Calculated properties

## sulfur vacancy with an added fluorine atom near the interface of amorphous HfO2 deposited on monolayer WS2, d = 1.5 Å from interface 1 into ML WS2
TASK results
remark: one site in one model; the same calculation in HSE06 missed its lab check
thermodynamic charge transition level ε(+1/0) relative to the valence band maximum of monolayer WS2: 1.26 eV